crystal & space group & system & method & remark & result \\
\hline
tantalum(III) nitride & Fm-3m, #225 & unsupported (111) film with a thickness of 0.38 nm, made, 3 atomic layers, Ta-terminated on both sides, T = 300 K, transport along [10-1] & PBEsol on rescaled r2SCAN geometries & not checked against measurements & ballistic conductance per width (Fermi level shifted by -0.2 eV) 5.35 G₀/nm; ballistic conductance per width (Fermi level shifted by -0.1 eV) 5.18 G₀/nm; ballistic conductance per width (Fermi level shifted by +0.1 eV) 5.58 G₀/nm; ballistic conductance per width (Fermi level shifted by +0.2 eV) 5.75 G₀/nm \\
tantalum disilicide & P6$_{2}$22, #180 & unsupported (0001) film with a thickness of 1.75 nm, made, number of atomic layers: 8, T: 300 K, transport axis: [11-20] & r2SCAN & not checked against measurements & ballistic conductance per width 10.4 G₀/nm; ballistic conductance per cross-sectional area 0.463 ×10¹⁵ S/m²; ratio to the bulk's ballistic conductance per area 1.24; ratio to the bulk's conductivity (at the same constant relaxation time) 0.916 \\
cobalt monosilicide & P2$_{1}$3, #198 & unsupported (110) film with a thickness of 0.62 nm, made, 12-layer slab, both surfaces Si-terminated, cut 0.58 Å above the underlying Co/Si layer, 3.7 N atoms/nm² ordered on the upper surface only, T = 300 K, transport along [1-10] & RPBE on rescaled r2SCAN geometries & not checked against measurements; functionals differ widely on its moments & ballistic conductance per width (Fermi level shifted by -0.2 eV) 2.25 G₀/nm; ballistic conductance per width (Fermi level shifted by -0.1 eV) 2.31 G₀/nm; ballistic conductance per width (Fermi level shifted by +0.1 eV) 2.57 G₀/nm; ballistic conductance per width (Fermi level shifted by +0.2 eV) 2.61 G₀/nm \\
Al$_{3}$Ru$_{2}$ & I4/mmm, #139 & unsupported (001) film with a thickness of 1.43 nm, made, 10-atomic-layer slab, both surfaces Al-terminated, unrelaxed spacing of 1.26 Å to the subsurface Ru layer, T = 300 K, transport along [110] & r2SCAN & not checked against measurements & ballistic conductance per width 8.99 G₀/nm; ballistic conductance per cross-sectional area 0.488 ×10¹⁵ S/m²; ratio to the bulk's ballistic conductance per area 0.950; ratio to the bulk's conductivity (at the same constant relaxation time) 1.10 \\